CdAlGeAs3 [P4/nmm] by r2SCAN+rVV10 → magnetic moment 0.00 μ_B/atom
cubic PtRhCo<sub>6</sub> [Fm-3m, no. 225] by r2SCAN → rigidity modulus 102 GPa, Young's modulus E 263 GPa